Simulation summary

When the reaction BCl3(g) → BCl2* + Cl* (dissociative adsorption) at two neighbouring atoms of a step's edge (bare Si and bare Si) on otherwise H-saturated Si(001)(2×1) containing SB steps without rebonding (4.73 nm² surface cell) is calculated with r2SCAN+rVV10 (remark: this method missed its lab check on barriers; a spin crossing wasn't calculated; no saddle was found), the activation barrier (from the start of the path) is 0.00 eV.